Calculations on KBrF4 (space group I4/mcm) with HSE06 yield a calculated energy gap of 5.11 eV.

With r2SCAN+rVV10, we obtain for Tl3ZnBr5 (space group Pnma) (no spin) a calculated energy gap of 3.57 eV.

Calculations on orthorhombic CsRbPtAs<sub>2</sub> (space group Cmcm) with HSE06 yield a calculated energy gap of 1.39 eV.

With r2SCAN+U+rVV10, we obtain for monoclinic AgFeCl<sub>6</sub> (space group P2/m) a calculated energy gap of 0.63 eV.

With r2SCAN, we obtain for tetragonal MgRh<sub>2</sub>O<sub>6</sub> (space group P4<sub>2</sub>/mnm) a calculated energy gap of 0.00 eV.

Calculations on orthorhombic CsAg<sub>2</sub>TaS<sub>4</sub> (space group Ama2) with HSE06 yield a calculated energy gap of 3.14 eV.

Calculations on trigonal NaPt<sub>2</sub>Se<sub>3</sub> (space group P-3m1) with r2SCAN yield a calculated energy gap of 0.97 eV.

Calculations on tetragonal ordered Cs<sub>0.5</sub>Na<sub>0.5</sub>CrAs (space group P4/nmm) with r2SCAN yield a calculated energy gap of 0.00 eV.

Calculations on orthorhombic NaInSn<sub>2</sub> (space group C222<sub>1</sub>) with r2SCAN yield a calculated energy gap of 0.28 eV.

With HSE06, we obtain for hexagonal KBaBi (space group P-62m) a calculated energy gap of 0.78 eV.

Calculations on trigonal ordered Rb<sub>0.5</sub>Na<sub>2.5</sub>Bi (space group P3m1) with r2SCAN+rVV10 yield a calculated energy gap of 0.08 eV.

When Bi2O3 (P21/c) is measured, the band gap is 2.8 eV (approximate). Calculations on orthorhombic bismuth sesquioxide (space group Cmc2<sub>1</sub>) with optB86b-vdW yield a calculated energy gap of 1.66 eV.

With HSE06, we obtain for double perovskite lanthanum magnesium titanate a calculated energy gap of 4.94 eV.

Calculations on hexagonal sodium monosulfide (space group P6<sub>3</sub>/mmc) (start: r²SCAN) with GW (G0W0 from r2SCAN) yield a calculated energy gap of 3.87 eV.

With r2SCAN, we obtain for PbTiF6 (space group Fm-3m) a calculated energy gap of 4.22 eV.

With r2SCAN, we obtain for tetragonal Co<sub>2</sub>NiPt (space group P4<sub>2</sub>/mmc) a calculated energy gap of 0.00 eV.

With HSE06, we obtain for ScAl2CON (space group R-3m) a calculated energy gap of 1.09 eV.

With r2SCANh, we obtain for orthorhombic NaBi<sub>3</sub>O<sub>4</sub>Br<sub>2</sub> (space group Amm2) a calculated energy gap of 3.30 eV.

With r2SCAN, we obtain for monoclinic CaBe(CO<sub>3</sub>)F<sub>2</sub> (space group Pm) a calculated energy gap of 6.41 eV.

With PBE, we obtain for Hf3Au (space group Pm-3n) a calculated energy gap of 0.00 eV.

With HSE06, we obtain for Ruddlesden–Popper Sr<sub>3</sub>Zr<sub>2</sub>O<sub>7</sub> (space group Cmc2<sub>1</sub>) a calculated energy gap of 5.33 eV.

Calculations on Ag2PbO2 (space group C2/c) with HSE06 yield a calculated energy gap of 2.12 eV.

With r2SCAN+rVV10, we obtain for tetragonal Cs<sub>4</sub>AuSbCl<sub>10</sub> (space group I4/mmm) a calculated energy gap of 0.45 eV.

With r2SCAN, we obtain for hexagonal ordered Rb<sub>0.5</sub>Li<sub>0.5</sub>OsO<sub>3</sub> (space group P6<sub>3</sub>/mcm) a calculated energy gap of 1.45 eV.